First-principles data

| compound | system | functional | remark | ideal coercive field from the steepest point of the switching energy profile, forward [MV/cm] | intrinsic coercive field from the maximum slope of the switching path, backward [MV/cm] |
|---|---|---|---|---|---|
| ZrO2 (polar orthorhombic Pca2₁) doped with Nd on 6.25% of the cation sublattice and charge-balanced by vacancies on 1.56% of O sites | unstressed, a single quasi-random Zr30Nd2O63 supercell, uniform P reversal in which polar and spacer layers trade places | r2SCAN | the same calculation in r2SCAN+rVV10 missed its lab check; real films switch at far lower fields | 7.6 | 3.7 |
| HfO2 (polar orthorhombic Pca2₁) doped with Ca on 6.25% of the cation sublattice and charge-balanced by vacancies on 3.12% of O sites | 0 GPa, one Hf30Ca2O62 quasirandom supercell, spatially uniform +P to −P switching, cross-plane oxygen motion through Pbcm | r2SCAN | the same calculation in r2SCAN+rVV10 missed its lab check; real films switch at far lower fields | 19.9 | 19.9 |